First-principles data

Na2TaNbO6 [Amm2, No. 38]
functional: revPBE
calculated electronic band gap: 3.6 eV

TiNbC2 [Imma]
functional: PET-OMat-S (machine-learned potential)
E_f: -0.7 eV atom⁻¹